Computed values

Zn3WN4 [Pmn21]; r²SCAN+rVV10; interband spacing to the next-higher band at the electron band edge: 0.30 eV; smallest separation ΔE_min to the next band for near-edge hole states: 0.43 eV; mh* along the lightest direction: 1.27 mₑ; mh* along the heaviest direction: 1.74 mₑ; magnitude of the exchange splitting of the valence band edge: 0.00 eV; energy separation between the highest and second-highest valence bands at the VBM k-point: 0.52 eV
SmCuAl3 [I4mm]; r2SCAN; volume per atom: 18.5 Å³/atom